When Si3Ge2Sn (I-4m2) (at 2 gigapascals) is calculated with HSE12s, the calculated lowest direct bandgap is 0.693 eV. We ran LDA on Cd3ZnSTe3 (P3m1) (remark: doubtful: the gap is so narrow that the bands may be crossed or inverted) and found that its calculated lowest direct bandgap is 0.069 eV. We ran revPBE0 on Ag2CuAsS4 (I-4) and found that its calculated lowest direct bandgap is 2.343 eV. When Pb2Sn2HgS5 (lead tin mercury sulfide) (Cm) ((010)-plane biaxial strain: +0.75%) is calculated with RS-DDH+SOC, the calculated lowest direct bandgap is 0.801 eV. When Na2CsNbO4 (sodium cesium niobium oxide) (I-42m) ((001)-plane biaxial strain: -3%) is calculated with HISS, the calculated lowest direct bandgap is 6.245 eV, the energy relative to the unstrained structure is 9.359 meV/atom and the average in-plane stress (tensile positive) is -2.783 GPa. When CuAgZnSiSTe3 (P1) ((001)-plane biaxial strain: +1.6%) is calculated with PBEsol0, the calculated lowest direct bandgap is 1.623 eV. When LaYO3 (lanthanum yttrium oxide) (P-3m1) is calculated with r2SCAN, the calculated lowest direct bandgap is 4.449 eV. We ran MS2 on MgSnS2 (magnesium tin sulfide) (P63mc) and found that its calculated lowest direct bandgap is 1.933 eV. Experimentally, unstrained SiC (cubic, F-43m) has a smallest direct gap of 6.0 eV (300 K). When 3C-SiC (+0.75% shear deformation between [110] and [001]) is calculated with AK13, the calculated lowest direct bandgap is 5.160 eV. When BaSnHgO2Cl2 (Cm) is calculated with HSE06, the calculated lowest direct bandgap is 3.558 eV. When AuCuF6 (gold copper fluoride) (R-3) is calculated with HSE06 (remark: doubtful), the calculated lowest direct bandgap is 0.792 eV. When KLiTl2O2 (potassium lithium thallium oxide) (Cm) is calculated with DD-RSH-CAM, the calculated lowest direct bandgap is 3.127 eV.